DFT results

DFT (LDA) predicts that the Sr2TiO4 member of the Ruddlesden-Popper homologous series ((001)-oriented film under +2% biaxial strain, space group I4/mmm, axes of the ideal Ruddlesden-Popper cell with a ≤ b, single domain, 0 K, constant strain) (remark: the same calculation in r2SCAN+rVV10 missed its lab check; functionals disagree on whether it's polar) has a relative permittivity normal to the film between −1 and +1 MV/cm of 16.8, a change in out-of-plane polarization from 0 to 1 MV/cm of 1.40 μC/cm2 and a capacitive energy density at 1 MV/cm (E ⊥ film plane) of 0.70 J/cm³.

r2SCAN+rVV10//rev-vdW-DF2 gives H2O_ads + O_ads → 2 OH_ads on the (110) surface of tungsten (remark: not checked against measurements) an energy of reaction with all species adsorbed separately of -0.12 eV.

CCSD(T)//ωB97X-D3(BJ) predicts that gaseous InMe2(NH3) (name: amminedimethylindium) (remark: not checked against measurements) has a vertical IP of 6.02 eV, an IP_ad of 5.07 eV, an EA_v of 0.46 eV, an AEA (anion consists of loosely bound fragments) of 1.00 eV and a vertical electron detachment energy of the weakly bound anionic fragment complex of 1.75 eV.

rev-vdW-DF2 predicts that the transition state of hydrogen in-diffusion at the (110) surface of niobium (H areal density 1.6 × 10¹⁴ cm⁻², lowest-energy subsurface site no deeper than 2.15 Å ↔ lowest-energy site at 2.15–4.3 Å depth) has a largest atomic displacement in the host lattice of 0.13 Å and a deformation energy E_def of the host lattice of 0.18 eV.

PBE0-D3(BJ)//ωB97X-D3(BJ) predicts that the gas-phase dissociative ionization e⁻ + Cu(acac)(PF3) → Cu(acac)⁺ + PF3 + 2 e⁻ (acac: acetylacetonato) (remark: not checked against measurements; the double hybrid and the other functionals disagree) has a thermodynamic threshold energy at 0 K of 8.96 eV.

optB88-vdW//rev-vdW-DF2 predicts that CH2CHCHC on Al/Rh-terminated RhAl(110) (remark: the same calculation in rev-vdW-DF2 missed its lab check) has a ΔE_form (ref. CH4(g) and H2(g)) of 4.82 eV.

ωB97M-V//PBE0-D3(BJ) predicts that gaseous WEt5 has a multiplicity of the most stable spin state of 2.

DFT (r2SCAN) gives oxygen at the symmetric [1-10] tilt boundary Σ3 (112) of fcc rhodium (interstitial dopant, areal concentration 5.65×10¹⁸ m⁻²) (remark: the solute changed the boundary's structure) a minimum O–Rh separation of 1.98 Å, a net atomic charge of the O solute from Bader analysis of -0.88 e and an extra boundary-normal displacement of the grains compared with the clean boundary (positive = expansion) of 0.35 Å.

DFT (PBEsol) gives wurtzite Al0.83Sc0.17N doped with 2.08% Gd on the cation sites (fully relaxed, single Al39Sc8GdN48 SQS) a clamped static relative permittivity perpendicular to the c axis of 9.36 and an ε_33^S (static) of 11.78.

B2GP-PLYP-D3(BJ)//ωB97X-D3(BJ) gives the dissociative (e,2e) ionization of gas-phase HfCl2(NH2) to NH2⁺ and neutral HfCl2 (remark: not checked against measurements; spin-contaminated) a thermodynamic threshold energy at 0 K of 15.65 eV.

transition-state theory on HSE06-D3(BJ)//r2SCAN+rVV10 predicts that the reaction AsH3(g) → AsH2* + H* (dissociative adsorption) at the two atoms of one dimer (bare Si and bare Si) on clean Si(001)-2×1, with one As atom in the nearest like top site that isn't bonded to the site (2.36 nm² cell) (remark: r2SCAN+rVV10 missed its lab check on barriers; a lower path may exist; the adsorbed state is at another site) has a log k (base 10, s⁻¹) referenced to the adsorbed state, T = 400 °C of 7.7, a log k (base 10, s⁻¹) referenced to the adsorbed state, T = 600 °C of 8.9, a log k (base 10, s⁻¹) referenced to the adsorbed state, T = 800 °C of 9.6 and a log k (base 10, s⁻¹) referenced to the adsorbed state, T = 1000 °C of 10.0.

DFT (r2SCAN) gives cubic AuAl2 in Fm-3m, cubic (fluorite structure, uniaxial tension along [111], all other stress components relaxed) a volumetric strain at a tensile strain of 15% of 6.2 %, a volumetric strain at a tensile strain of 17.5% of 7.2 %, a volumetric strain at a tensile strain of 20% of 8.6 %, a volumetric strain at a tensile strain of 22.5% of 10.0 %, a volumetric strain at a tensile strain of 25% of 11.4 % and a volumetric strain at a tensile strain of 27.5% of 12.4 %.